DFT results

Formula & Space group & Case & Theory & Remark & Result \\
\hline
GaSb & I-4m2 & -2.25% uniaxial strain along [110], other dimensions held & RPBE & doubtful & energy relative to the unstrained cell 4.012 meV/atom \\
BN (boron nitride) & #187 & uniaxial strain ε = +0.5% along [11-20] & GFN1-xTB (tight binding) & - & energy relative to the unstrained cell 0.550 meV/atom; uniaxial stress, positive in tension 3.807 GPa \\
MoSSe & - & two-dimensional crystal, in-plane εxx = εyy = +1% & GFN1-xTB (tight binding) & - & energy relative to the unstrained cell 1.977 meV/atom; mean in-plane stress, positive in tension 0.972 N/m \\
CrFeB₈ & #10 & +2.4% biaxial strain in (001), no Poisson relaxation & PBEsol & - & energy relative to the unstrained cell 15.22 meV/atom; mean in-plane stress, positive in tension 14.01 GPa \\
Cu2ZnGeTe4 & I-42m & +0.5% biaxial strain in the (001) plane & PBEsol & - & energy relative to the unstrained cell 0.250 meV/atom; mean in-plane stress, positive in tension 0.333 GPa \\
InS & I4/mcm & +0.75% uniaxial strain along [001] & PBE & - & energy relative to the unstrained cell 0.298 meV/atom; uniaxial stress, positive in tension 0.570 GPa \\
hexagonal-diamond germanium & #194 & biaxially strained by +3.6% in the (10-10) plane & GFN1-xTB (tight binding) & - & energy relative to the unstrained cell 23.73 meV/atom; mean in-plane stress, positive in tension 4.092 GPa \\
WPI & - & two-dimensional crystal, in-plane εxx = εyy = -1.5% & LDA & - & energy relative to the unstrained cell 6.354 meV/atom; mean in-plane stress, positive in tension -1.926 N/m \\
SmZnSi & P4/nmm & -1.5% uniaxial strain along [100] & SevenNet-0 (machine-learned potential) & - & energy relative to the unstrained cell 0.720 meV/atom; uniaxial stress, positive in tension -0.761 GPa \\
TiSnS₄ & #82 & uniaxial strain ε = +1.5% along [001] & PBEsol & - & energy relative to the unstrained cell 0.382 meV/atom; uniaxial stress, positive in tension 0.330 GPa \\
cubic SrNbO₃ & - & uniaxial strain ε = -1% along [110] & PBE & - & energy relative to the unstrained cell 0.727 meV/atom; uniaxial stress, positive in tension -1.770 GPa \\
HfGe₂SiO₈ & #65 & uniaxial strain ε = +3.6% along [010] & MACE-MPA-0+D3(BJ) (machine-learned potential) & - & energy relative to the unstrained cell 16.83 meV/atom; uniaxial stress, positive in tension 14.41 GPa \\
Zr₃Ge₃N₈ & #146 & +2% biaxial strain in (0001), no Poisson relaxation & r2SCAN & - & energy relative to the unstrained cell 5.785 meV/atom; mean in-plane stress, positive in tension 3.912 GPa \\
Ti₂VC₃ & #71 & +1% biaxial strain in (100), no Poisson relaxation & PBEsol & doubtful & energy relative to the unstrained cell 3.967 meV/atom \\
InGaAsSb & #25 & biaxially strained by -3% in the (001) plane & LAK & - & energy relative to the unstrained cell 15.50 meV/atom; mean in-plane stress, positive in tension -2.755 GPa \\
In₄As₃Sb & #38 & biaxially strained by -1.5% in the (001) plane & PBEsol+D3 & - & energy relative to the unstrained cell 2.928 meV/atom; mean in-plane stress, positive in tension -1.071 GPa \\